DFT results

Crystal	Case	Theory	Remark	Result
slab model of the cubic HfO2 (111) surface (Fm-3m, free-standing, 5 cation layers)	at -1.5% biaxial strain, bare, held to its symmetry	one-shot HSE06 on r2SCAN+rVV10 orbitals and geometries	not checked against measurements; keeps its phase only while its symmetry is held	surface formation energy (mean of both faces, relative to the equally strained crystal) 0.8 J/m²; energy with respect to strain-free monoclinic bulk (P21/c) 474.4 meV per cation
M-phase (P21/c) Hf0.5Zr0.5O2 (-101) film with 5 layers of metal ions and vacuum on both sides	bare, with alternating planes of hafnium and zirconium	HSE06 on r2SCAN+rVV10 geometries	not checked against measurements	surface formation energy (mean of both faces) 1.4 J/m²; E − E(bulk monoclinic P21/c) 614.5 meV per cation; size of the vacuum-level shift from one face to the other 0.04 eV